Computed values

## wurtz-kesterite copper zinc silicon sulfide, -0.5% [100] uniaxial strain
revPBE0 results
theoretical bandgap energy: 3.89 eV
lab value: unstrained Cu2ZnSiS4 (α, orthorhombic): band gap 3.04 eV

## La4AgZn2Al [C2/m, monoclinic], C2/m ordered phase
HSE12s results
theoretical bandgap energy: 0.00 eV

## HfNbS4 [P-3m1]
HISS results
theoretical bandgap energy: 0.00 eV

## Cd4PbTe5 [R-3m, rhombohedral]
HSE06 results
theoretical bandgap energy: 0.00 eV

## Cd3PbSeTe3 [P3m1, trigonal]
LDA results
theoretical bandgap energy: 0.48 eV

## Mo3C2 [P4/mbm, tetragonal], using the Mo3B2 cell parameters
HSE06 results
theoretical bandgap energy: 0.00 eV
lab value: unstrained Mo3C2 (phase not stated): band gap 0 eV (metallic, no gap)

## Sc3Ga2Al2N7 [R3m], -1.2% uniaxial strain along [11-20]
r²SCAN0 results
theoretical bandgap energy: 2.79 eV

## Al2CuInO5 [P3m1, trigonal]
TASK results
theoretical bandgap energy: 0.00 eV

## ordered AgAlS1.5Te0.5 [C2, monoclinic], +1.6% [001] uniaxial strain
SCAN results
theoretical bandgap energy: 1.98 eV

## rubidium lead trichloride [I4/mcm, tetragonal]
HSE06 results
theoretical bandgap energy: 3.16 eV

## ScAg2InS4 [P2/m, monoclinic]
PBE0 results
theoretical bandgap energy: 2.63 eV

## Cs2LiCrBr6 [P-3m1, trigonal], parallel magnetic moments
PBE0 results
theoretical bandgap energy: 3.89 eV

## Mo2Ru [P-3m1]
vdW-DF results
theoretical bandgap energy: 0.00 eV

## C6H6Al2F2O4 [P-1, triclinic]
HSE06+D3 results
theoretical bandgap energy: 4.53 eV

## K2CdPb [Cmcm, orthorhombic]
PBEsol results
theoretical bandgap energy: 0.00 eV

## C12H4I4Se2S4 [P-1, triclinic], under an applied pressure of 2 GPa
ωB97X results
theoretical bandgap energy: 3.59 eV